First-principles data

| formula | space group | functional | formation energy [eV per atom] |
|---|---|---|---|
| Ag2SiP2 | I-42d, #122 | r²SCAN | 0.10 |
| Y7Pd8PtBi8 | R3m, #160 | r²SCAN | -0.88 |
| Rb3BaNb4(PO4)8 | C2/m | PBEsol | -2.52 |
| La4Rh3 | I-43d, #220 | r²SCAN | -0.74 |
| Fe3Co4Ga | P4/mmm | r²SCAN | -0.24 |
| Zn2AlO2N | Cmc21 | r²SCAN+rVV10 | -1.70 |
| HfZr2C2 | C2/c, #15 | r²SCAN | -0.85 |